At the DFT (PBEsol) level, NbBe2C2 [P-3m1, No. 164] shows a formation energy of -0.35 eV per atom.